Calculated properties

tetragonal V$_4$Rh$_4$Pd$_5$ intermetallic in I4/m, No. 87 was studied in r2SCAN meta-GGA, where its magnetic moment equals 0.3 μB/atom.
CsCdInCl6 in P312 was studied in r2SCAN+rVV10, where its hole mass (in the ab plane) equals 7.0 m_e and its hole mass (along c) equals 31 m_e.
Within r2SCAN meta-GGA, tetragonal Ca$_2$Pd$_4$Ga$_3$Sn intermetallic in P$\bar{4}$m2, No. 115 is found to have a mean Bader charge (Ca) of 1.46 e, a mean Bader charge (Pd) of -0.93 e, a mean Bader charge (Ga) of 0.20 e and a mean Bader charge (Sn) of 0.21 e.
Within r2SCAN meta-GGA, Zr2IrZn16 in R3m is found to have a wavelength (dip in reflectance) of 480 nm and a reflectance (dip in reflectance) of 48 %.
Within r2SCAN meta-GGA, orthorhombic Tb$_2$Ni$_2$Zn intermetallic in Immm, No. 71 is found to have a states at the Fermi level per eV per atom of its element (Tb 5d) of 0.71, a states at the Fermi level per eV per atom of its element (Ni 3d) of 0.37 and a states at the Fermi level per eV per atom of its element (Zn 3d) of 0.010.
monoclinic cesium lanthanum terbium telluride Cs$_3$LaTb$_2$Te$_6$ in C2/m, No. 12 was studied in HSE06 hybrid DFT (remark: 4f levels left out), where its calculated least direct gap equals 2.52 eV, its calculated band gap with spin-orbit coupling equals 1.72 eV and its calculated least direct gap with spin-orbit coupling equals 2.40 eV.
Within r2SCAN meta-GGA, orthorhombic scandium iridium silicide Sc$_2$Ir$_5$Si$_3$ in Cmc2$_1$, No. 36 is found to have a mean Bader basin volume (Sc) of 9.7 Å³, a mean Bader basin volume (Ir) of 20.3 Å³ and a mean Bader basin volume (Si) of 9.4 Å³.
Within r2SCAN+rVV10, orthorhombic thallium cadmium bromide Tl$_2$CdBr$_4$ in Pbam, No. 55 is found to have an electron mass (along c) of 0.33 m_e, an electron mass (along a) of 1.3 m_e and an electron mass (along b) of 3.1 m_e.
Ta4NiSi in P4/mcc was studied in r2SCAN meta-GGA, where its interband ε2 (3 eV) equals 18 and its interband ε2 (5 eV) equals 11.
orthorhombic cesium zinc plutonium selenide CsZnPuSe$_3$ in Cmcm, No. 63 was studied in r2SCAN+rVV10 shifted to the HSE06 gap, where its refractive index at long wavelengths equals 2.23, its electronic permittivity equals 4.98, its refractive index at 589 nm equals 2.36, its birefringence at long wavelengths equals 0.171, its birefringence at 589 nm equals 0.273 and its onset of direct absorption at 1 per μm equals 2.65 eV.
Within r2SCAN+rVV10, monoclinic sodium thallium plutonium selenide NaTl$_3$Pu$_2$Se$_6$ in C2/m, No. 12 is found to have an electron density of states mass of 11 m_e, an effective density of conduction states at 300 K of 9.7e+20 per cm³, a distance to the next conduction band of its spin of 0.05 eV, a hole mass of 1.6 m_e, a hole density of states mass of 2.1 m_e and an effective density of valence states at 300 K of 7.4e+19 per cm³.
hexagonal SrMgPd intermetallic in P$\bar{6}$2m, No. 189 was studied in r2SCAN meta-GGA, where its resistivity times mean free path along worst axis equals 23.0 ×10⁻¹⁶ Ω m².
Within r2SCAN+rVV10, Tl4Y3PuSe8 in R-3m is found to have an electrons per atom (filled shells, Tl 6s) of 1.9, a band centre from the valence band top (filled shells, Tl 6s) of -4.80 eV, an electrons per atom (filled shells, Tl 6p) of 0.9, an electrons per atom (filled shells, Y 4d) of 1.7, an electrons per atom (filled shells, Pu 6d) of 2.1 and an electrons per atom (filled shells, Pu 5f) of 5.3.
tetragonal ordered LaCoSn$_{0.5}$Si$_{0.5}$ in P4mm, No. 99 was studied in r2SCAN meta-GGA, where its calculated band gap equals 0.0 eV.
Within r2SCAN meta-GGA, orthorhombic ZrNiAl$_3$ intermetallic in Pnma, No. 62 is found to have a bulk modulus of 126 GPa.
Within r2SCAN+U, SrCoWO6 in C2 is found to have a mean Bader basin volume (Sr) of 17.5 Å³, a mean Bader basin volume (Co) of 6.7 Å³, a mean Bader basin volume (W) of 8.6 Å³ and a mean Bader basin volume (O) of 14.3 Å³.
Within r2SCAN meta-GGA, Cr2MnFeAl2 in P4mm is found to have a mean Bader charge (Cr) of -0.03 e, a mean Bader charge (Mn) of -0.23 e, a mean Bader charge (Fe) of -1.05 e and a mean Bader charge (Al) of 0.67 e.
tetragonal calcium cerium hydride CaCeH$_5$ in I4$_1$md, No. 109 was studied in HSE06 hybrid DFT, where its calculated least direct gap equals 1.49 eV.
rhombohedral MgNiCm$_2$O$_6$ in R$\bar{3}$, No. 148 was studied in r2SCAN+U shifted to the HSE06 gap, where its refractive index at long wavelengths equals 2.43, its electronic permittivity equals 5.88, its refractive index at 589 nm equals 2.59, its birefringence at long wavelengths equals 0.054, its birefringence at 589 nm equals 0.069 and its Abbe number equals 9.2.
Within r2SCAN meta-GGA, TbPdAl in P-62m (remark: metallic, and in good metals electrons carry most of the heat) is found to have an electronic thermal conductivity by Wiedemann Franz at 300 K of 19 W/(m K), a bulk over shear modulus of 2.88, a longitudinal sound speed of 4.26 km/s, a transverse sound speed of 2.08 km/s, a mean sound speed of 2.33 km/s, a Debye temperature of 257 K and a minimum lattice thermal conductivity of 0.64 W/(m K).
Within HSE06 hybrid DFT, Cs(O2)4 in Immm is found to have a calculated band gap of 1.4 eV.
orthorhombic Mg$_7$Ni$_2$In$_2$ intermetallic in Immm, No. 71 was studied in r2SCAN meta-GGA, where its interband ε2 (3 eV) equals 12 and its interband ε2 (5 eV) equals 2.6.
Within r2SCAN+rVV10, rhombohedral sodium rhenium chloride Na$_2$ReCl$_6$ in R$\bar{3}$, No. 148 is found to have an electrons per atom (filled shells, Re 5d) of 4.9, a band centre from the valence band top (filled shells, Re 5d) of -3.04 eV, an electrons per atom (filled shells, Cl 3p) of 5.5 and a band centre from the valence band top (filled shells, Cl 3p) of -2.81 eV.
Within r2SCAN+rVV10, rhombohedral silver bismuth zirconium selenide Ag$_3$Bi$_3$ZrSe$_8$ in R$\bar{3}$m, No. 166 is found to have a nearest neighbours (Zr–Se) of 2.73 Å, a nearest neighbours (Ag–Se) of 2.82 Å and a nearest neighbours (Bi–Se) of 2.93 Å.
triclinic copper titanium sulfide Cu$_2$Ti$_5$S$_{10}$ in P$\bar{1}$, No. 2 was studied in r2SCAN meta-GGA, where its elastic constant (C11) equals 168 GPa, its elastic constant (C12) equals 36.7 GPa, its elastic constant (C13) equals 39.7 GPa, its elastic constant (C22) equals 106 GPa, its elastic constant (C23) equals 60.7 GPa and its elastic constant (C33) equals 128 GPa.
CaMgCu2Ga2 in P-3m1 was studied in r2SCAN meta-GGA, where its unscreened plasma energy of free electrons equals 5.85 eV, its least unscreened plasma energy over polarisations equals 2.94 eV, its lowest plasmon equals 12.99 eV, its plasmonic quality −ε1/ε2 at 633 nm equals 0.52, its sunlight absorbed by an opaque piece equals 34 % and its daylight through a 10 nm film equals 31 %.
Within r2SCAN meta-GGA, hexagonal Ta$_3$C$_2$As in P6$_3$/mmc, No. 194 is found to have a field gradient Vzz (C) of -0.07 ×10²¹ V/m², a field gradient's asymmetry (C) of 0.00, a field gradient Vzz (As) of -1.25 ×10²¹ V/m², a field gradient's asymmetry (As) of 0.00, a quadrupole coupling size (As) of 9.39 MHz and a highest NQR line (As) of 4.70 MHz.
Within r2SCAN meta-GGA, tetragonal ordered TaW$_{0.5}$Mo$_{0.5}$ in P4/mmm, No. 123 is found to have a states at the Fermi level per eV per atom of its element (Ta 5d) of 0.45, a states at the Fermi level per eV per atom of its element (W 5d) of 0.70 and a states at the Fermi level per eV per atom of its element (Mo 4d) of 0.71.
Within r2SCAN meta-GGA, RbPtTeO6 in P312 is found to have a mean Bader basin volume (Rb) of 27.2 Å³, a mean Bader basin volume (Pt) of 12.2 Å³, a mean Bader basin volume (Te) of 9.0 Å³ and a mean Bader basin volume (O) of 15.4 Å³.
Within r2SCAN meta-GGA, ZnPt2O6 in P-31m is found to have a plasma frequency of 1.55 eV, a rms Fermi velocity of 1.75 ×10⁵ m/s, a resistivity times mean free path of 37.3 ×10⁻¹⁶ Ω m², a lowest plasma frequency of 1.32 eV, a highest plasma frequency of 1.92 eV and a resistivity times mean free path along best axis of 24.2 ×10⁻¹⁶ Ω m².
orthorhombic Ca$_2$Au$_2$Bi intermetallic in Cmmm, No. 65 was studied in r2SCAN+rVV10, where its reflectance (450 nm) equals 47 %, its reflectance (550 nm) equals 43 %, its reflectance (633 nm) equals 54 % and its reflectance (650 nm) equals 55 %.
tetragonal strontium rhodium gallium germanide SrRh$_2$GaGe in P4/nmm, No. 129 was studied in r2SCAN meta-GGA, where its quadrupole coupling size (Ga) equals 4.06 MHz, its highest NQR line (Ga) equals 2.03 MHz, its field gradient Vzz (Ge) equals -4.40 ×10²¹ V/m², its field gradient's asymmetry (Ge) equals 0.00, its quadrupole coupling size (Ge) equals 20.8 MHz and its highest NQR line (Ge) equals 3.47 MHz.